Task: estimate the DFT-r2SCAN result for a F-on-O substitution (F_O) in cubic yttria (space group Ia-3, #206) (minimum-energy configuration at every charge state) (remark: not checked against measurements).
Answer: min eig(Pij), elastic dipole tensor, q = -1, EF − E_VBM = 0 (positive for expansion) 4.7 eV, P2 (principal elastic dipole components ordered P1 ≤ P2 ≤ P3, positive = expansive), q = -1, EF = E_VBM 5.9 eV and maximum principal elastic dipole, charge -1, EF − E_VBM = 0 (positive for expansion) 6.1 eV